## InNbSi2 (R3m, No. 160), (11-20)-oriented surface, 3.4 Å film
LDA results
remark: doubtful
electronic DOS in a window of about ±0.2 eV centered on the Fermi energy: 0.407 states/eV per atom

## BiSbTe3, neutral Sb vacancy in a sheet, 20-atom cell
PBEsol results
remark: doubtful: the cell, or its vacuum, may be too small for this result
workfunction: 5.09 eV

## MoWTe4 (P-6m2, No. 187), neutral tungsten-on-tellurium antisite (next to 3 W), 24-atom cell
rev-vdW-DF2 results
mean radial displacement of the defect's first coordination shell (positive outward): -0.292 Å
maximum host-atom displacement: 0.303 Å

## CdZnSeTe (R3m)
PBE+D3 results
average volume per atom: 29.2 Å³ per atom

## InGaPAs (R3m, No. 160), (11-20)-oriented surface, 6.2 Å film
PBE results
specific surface energy: 0.59 J/m²

## TiVO4 (I-4m2, No. 119), (100)-oriented surface, 3.8 Å film
PBE results
mean NN distance: 1.814 Å
distance between the top and bottom atomic planes of the slab: 2.253 Å
minimum nearest-neighbour distance: 1.716 Å

## CsKMnH6 (F-43m, No. 216), (110)-oriented surface, 9.0 Å film
PBEsol results
ionisation energy: 4.99 eV

## 3C-aluminium nitride
HSE06 results
calculated maximum bandgap in the neighbourhood of the Fermi energy: 4.547 eV
calculated E_gap (HOMO-LUMO): 4.547 eV
measured: band gap 5.34 eV (zinc blende, indirect)